compound & space group & method & remark & highest optical phonon frequency at Γ [cm^-1] \\
\hline
NbW3Ru2C3 & P3m1 & PET-MAD-S 1.6 (machine-learned potential) & without LO-TO splitting & 623 \\